Q: What does hybrid DFT (HSE06) give for the Sn_Si–H_i center in diamond cubic Si (Fd-3m, cubic) (charge 0, spin 1/2, about C3v symmetry, nucleus: Si with 1 H at 1.56 Å, 3 Si at 2.34 to 2.35 Å and 1 Sn at 2.83 Å, 2.83 Å from the atom with the most spin) (remark: this charge is never the stable one; sensitive to the k-mesh)?
A: The spin-up minus spin-down electron count in the atom's Voronoi cell is 0.072 electrons, the net s-electron spin within the atom's projector augmented-wave sphere is -0.001 electrons, the l = 1 component of the spin population in the atom's PAW sphere is -0.009 electrons and the d contribution to the site's PAW-sphere spin magnetisation is 0.022 electrons.

Task: estimate the r²SCAN on HSE06 geometries result for the Al_Hf defect in polar orthorhombic HfO2 (Pca21, orthorhombic) (charge +1, spin 1, about C1 symmetry, nucleus: Hf with 7 O at 2.08 to 2.22 Å, 2.16 Å from the atom with the most spin) (remark: a lower, rearranged state exists; the electron may be partly the host's own).
Answer: spin-up minus spin-down electron count in the atom's Voronoi cell -0.013 electrons

Q: What does DD-PBE0 on HSE06 geometries give for the F_C defect in 4H-SiC (P63mc, hexagonal) (4H polytype, charge +2, spin 1/2, on the quasi-cubic site of C, about Cs symmetry, nucleus: Si with 3 C at 1.82 to 1.84 Å, with the most spin, mean of 2 alike) (remark: this charge is never the stable one)?
A: The spin-up minus spin-down electron count in the atom's Voronoi cell is 0.220 electrons.

Q: What does PBEsol on HSE06 geometries give for the Pt_i defect in β-Si3N4 (charge -1, spin 1/2, about C3h symmetry, nucleus: Si with 4 N at 1.72 to 1.74 Å, 3.97 Å from the atom with the most spin, mean of 6 alike) (remark: this charge is never the stable one)?
A: The spin-up minus spin-down electron count in the atom's Voronoi cell is 0.003 electrons.